Simulation summary

With AM05, we obtain for CaZnSiTe₄ (I-4) a bulk modulus of 18 GPa.

Calculations on Cs₂NaAlBr₆ (Fm-3m) with PET-MAD-S 1.6 (machine-learned potential) yield a bulk modulus of 19 GPa.

Calculations on ScAl₄P₅ (I-4) with GFN1-xTB (tight binding) yield a bulk modulus of 71 GPa.

With SevenNet-0 (machine-learned potential), we obtain for Sn₂SiGeO₈ (I-4m2) a bulk modulus of 184 GPa.